DFT results

* atomic B adsorbed on Ru(0001) precovered with 23.9 B per nm², 1.59 nm² cell: RPBE//rev-vdW-DF2 (remark: the same calculation in rev-vdW-DF2 missed its lab check on clean surfaces; the search may have missed a lower arrangement of the layer; the clean surface's cell may differ in width) change in adsorption energy from the clean surface (positive if weaker) -0.22 eV
* reactant-side complex (gas-phase protolysis, Al(CH3O)2Cl + CH3OH → Al(CH3O)3 + HCl), singlet: ωB97X-D3(BJ) entropy at 298 K and 1 bar relative to the separated reactants -151.3 J/(mol K), total Hirshfeld charge on the first reactant's atoms -0.33 e
* amorphous gallium-zinc oxide (1:5 Ga:Zn), Zn atom (bonded to 4 O; 3.44 Å from the defect) at interstitial H (charge -1; as H on metal; nearest metals Zn at 1.7 Å, Zn at 1.8 Å, Zn at 2.8 Å, Zn at 3.3 Å and Zn at 3.4 Å): HSE06 on r2SCAN geometries (remark: such values missed their lab check; a learned potential made the glass; usually not the lowest form at this charge) quadrupole coupling C_Q of ⁶⁷Zn 29.9 MHz
* the reaction SiH3N(CH3)2* → N(CH3)2* + SiH3* on Si-terminated MnP-type RhSi(011) (axes b < a < c) precovered with 12.6 Si per nm², 1.58 nm² cell: rev-vdW-DF2 (remark: this method missed its lab check on clean surfaces' barriers; the surface itself rearranges; the search may have missed a lower arrangement of the layer; DFT didn't follow the whole path; it binds differently on the clean surface) energy of the transition state less that on the clean surface, both relative to the gas 0.68 eV
* surface step AlH3Cl* + Cu* → AlH2Cl* + CuH* on the Al/Cu-terminated (101) surface of θ-CuAl2: RPBE//rev-vdW-DF2 (remark: the saddle is only one stage's, and another may be higher; DFT didn't follow the whole path) activation barrier from the separately adsorbed reactants 0.18 eV
* (101) twin boundary in monoclinic HfO2 with N substituted on an O site, substituting for O 3.2 Å from the boundary plane, charge -1, one solute atom per 0.82 nm²: r2SCAN meta-GGA (remark: not checked against measurements; no finite-size charge correction) segregation energy from a substitutional site in bulk HfO2 (negative if bound) 0.03 eV
* BN in P63mc, wurtzite structure, in tension along [10-10], other stresses relaxed: r2SCAN meta-GGA transverse strain (along [-12-10], at 11.2% tensile strain) -1.0 %, transverse strain (along [-12-10], at 11.9% tensile strain) -1.0 %, transverse strain (along [-12-10], at 12.5% tensile strain) -1.1 %
* C in Fd-3m, Al on C's site next to interstitial H, net spin 0 μB at charge 0 and 1 μB at charge -1: HSE06 hybrid DFT (remark: the pair isn't bound at some charges; one vibration describes it poorly; such values missed their lab check) Huang Rhys factor (charge 0, from the geometry of charge -1) 14, effective phonon energy (charge 0, along the 0/-1 configuration coordinate) 135 meV, effective phonon energy (charge -1, along the 0/-1 configuration coordinate) 108 meV, emission width at 0 K (hole capture at charge -1) 0.20 eV
* reaction AlCpI2* → AlI2* + (Cp)* on Al-terminated NiAl(100): harmonic transition-state theory on optB88-vdW//rev-vdW-DF2 (remark: the same calculation in rev-vdW-DF2 missed its lab check on barriers) log10 of the reaction probability per collision from the gas (300 °C) 0.0
* Si–H oxidation in Si(GeH3)F2–H (SiGe model cluster) by HO2⁻(aq), 3 further explicit waters, etchant at 1 mol/L, multistep oxidation: PBE0-D3(BJ)/SMD//B3LYP-D4 (remark: this method missed its lab check; the change with temperature is unreliable) log10 of the Eyring rate per bond in s⁻¹ (80 °C, 1 mol/L of etchant) 4.5
* amorphous InGaZnO4 bearing 6.9 OH groups per square nanometer, Si atom (in C8H23N2Si; bonded to 2 H and 2 N, and to O of the surface) of reacted SiH2(NEt2)2 (turned into C8H23N2Si (with H from the slab, on Ga and O)), coverage 0.43 per nm²: r2SCAN on r2SCAN+rVV10 geometries (remark: one small patch, and a learned potential made the glass; the surface is metastable, as it has a lower form; other products may be lower) Bader charge of Si (ground state) 2.88 e, Bader charge of Si (with the core hole, counting its charge) 2.40 e, adsorbate's gain of Bader electrons with the core hole (which overstates the charge transfer) 0.30
* the reaction Pt(CO)2* → Pt(CO)* + CO* on Pt(111): optB88-vdW//rev-vdW-DF2 (remark: this method puts whole depositions too far uphill) reaction energy (each species adsorbed separately) -0.19 eV
* the aqueous cleavage of the Si-O bond of SiH2(GeH3)-OH (a cluster model of SiGe) by H3PO4, 3 further explicit waters, etchant at 1 mol/L, direct path with no adduct: ωB97M-V/C-PCM//B3LYP-D4 (remark: this method missed its lab check) Gibbs energy of the reactant complex relative to the separated reactants (25 °C) 26.6 kJ/mol, Gibbs energy of the transition state relative to the separated reactants (Si-O forms, Si-O breaks and 3 H transfers, 25 °C) 80.5 kJ/mol, Gibbs energy of the product complex relative to the separated reactants (25 °C) 11.5 kJ/mol
* PtS2/CuGaP2Se6 heterostructure (monolayer on polar monolayer), √3×√3 on 1×1 cells, rotated by 30°, the polar layer strained to fit, the polar layer's dipole away from PtS2, which lies on its side without the Cu: r2SCAN+rVV10 (remark: not checked against measurements; the polarity is only the starting one, as the polar layer doesn't keep both) valence band offset (PtS2's edge minus the polar layer's) -1.140 eV, valence band edge of PtS2 relative to the vacuum below the polar layer -6.147 eV, conduction band offset (PtS2's edge minus the polar layer's) -0.107 eV, conduction band edge of PtS2 relative to the vacuum below the polar layer -4.229 eV
* SiO2(101) (α-cristobalite, 4.9 single silanols/nm²), band of the O-H stretch of weakly hydrogen-bonded OH bonded to Si (one mode per cell) at the reacting site before the step O-HfCl3* + H → O-HfCl2* + HCl (earlier: HfCl4 binds at O-H and loses Cl as HCl), 1.6 nm² cell: rev-vdW-DF2 mean length of the stretching bonds 0.974 Å
* [Au(C2HO4)(H2O)3]2+ in water, square planar, singlet, ligand bound by 1 carboxyl O, protonated at carboxyl O; ligand, in any protonation state: oxalate: ωB97M-V/SMD//B3LYP-D4 with 12 explicit outer waters (remark: a species may have a lower form) total intrinsic atomic orbital charge on the outer waters 0.93 e